Computed values

KNO2 (space group P21/c), (010) surface, 14.3 Å film
functional: DFT-LDA
electron affinity: 3.03 eV